| crystal | system | theory | W-O distance at the transition state (a bond that the reaction forms) [Å] | F-Hf distance at the transition state (a bond that the reaction forms) [Å] | W-F distance at the transition state (a bond that the reaction breaks) [Å] | lower bound on the transition state's imaginary frequency [cm-1] |
|---|---|---|---|---|---|---|
| bare (-111) surface of monoclinic HfO2 | reaction WF6 → WF5* + F* (dissociative adsorption), in-plane supercell area 1.31 nm² | r2SCAN+rVV10 | 1.77 | 1.99 | 2.66 | 76 |